Calculated properties

| Crystal | Symmetry | System | Theory | Energy of formation [eV per atom] |
|---|---|---|---|---|
| InMoN₂ | C2/m | spin polarisation off | r2SCAN | -0.28 |
| Bi₂GeSb₂Te₄ | P3̄m1 | - | r2SCAN+D4 | -0.14 |
| SrSn₂Se₅ | C2/c | - | r2SCAN | -0.86 |
| YBi₂SbTe₆ | P2₁/c | - | r2SCAN+rVV10 | -0.58 |
| Cu₃MgFe₈O₁₆ | P4̄m2 | - | r2SCAN+U | -1.53 |
| YSnRuO₆ | P3̄1c | - | r2SCAN | -2.12 |
| ScMn₃Si | P4/nmm | - | r2SCAN | -0.36 |
| Cu₄Si₃ | I4̄m2 | - | r2SCAN | 0.00 |
| ErNi₂ScO₅ | Pmc2₁ | - | r2SCAN+U | -2.46 |
| Co₃Pt | P4/mmm | - | r2SCAN | -0.03 |
| Co₂O₃ | Pbcn | - | r2SCAN | -1.28 |
| SrCuMn₂O₅ | P2₁/c | - | r2SCAN+U | -2.04 |
| LaPd2VO6 | P-1 | - | r2SCAN | -2.13 |
| Be₂B₂O₅ | C2 | - | r2SCANh | -2.71 |
| FeRu3Al2 | P4/mmm | - | r2SCAN | -0.48 |
| RePdP2 | Pnma | - | r2SCAN+rVV10 | -0.42 |
| CaPtO2 | P4/mbm | - | r2SCAN | -1.78 |
| Mn₄Rh₂IrGa | I4̄m2 | - | r2SCAN | -0.38 |
| BaHf₅Sn₃ | Immm | - | r2SCAN | -0.34 |
| BaFeTe₃ | P1 | - | r2SCAN | -0.84 |
| ZrTi₂Ni₃As | Pmm2 | - | r2SCAN | -0.61 |
| ErFeZn2 | Cmm2 | - | r2SCAN | -0.28 |
| PuCmFe4 | P-3m1 | - | r2SCAN | 0.03 |
| SrRhAl | P-62m | - | r2SCAN | -0.48 |